formula	symmetry	case	functional	DOS within ~0.4 eV of EF [states/eV per atom]
Ta₃CaSr₂O₉	P4/mmm, #123	neutral antisite Ca on the Sr sublattice (CaSr), periodic cell with 30 atoms	PBEsol	0.230